Calculated properties

Within PBE, the tetragonal Ni2BaP2(103) surface [I4/mmm] (spin-paired calculation) is found to have a work function of 3.6 eV.

Within PBE, the (10-11) surface of ThB2 [P6/mmm] is found to have a work function of 3.0 eV.

Within r2SCAN, the (041) surface of Sc2Ni2Pb [Cmmm] (no spin) is found to have a work function of 3.9 eV.

Within PBE, the tetragonal WV(102) surface [P4/nmm] is found to have a work function of 4.8 eV.

Within PBE, the tetragonal BePt2(103) surface [I4/mmm] is found to have a work function of 5.4 eV.

Within PBE, the fcc Th(210) surface is found to have a work function of 3.1 eV. Experimentally, Th (Fm-3m) has a work function of 3.4 eV (Richardson-Dushman fit, thermionic emission).

Within r²SCAN+rVV10, the (110) surface of HfBe [Pm-3m] is found to have a work function of 4.2 eV.

the β-ThSi2(10-10) surface was studied in r²SCAN+rVV10, where its work function equals 4.5 eV.

Within r²SCAN+rVV10, the orthorhombic ZnPtBa(210) surface [Pnma] is found to have a work function of 2.6 eV.

the tetragonal Pb2Pd(211) surface [I4/mcm] was studied in r²SCAN+rVV10, where its work function equals 4.1 eV.

The (112) surface of Sr2Pd2Cd [Immm] was studied in r2SCAN, where its work function equals 2.8 eV.

the CsCl-type PtSc(211) surface was studied in PBE, where its work function equals 3.4 eV.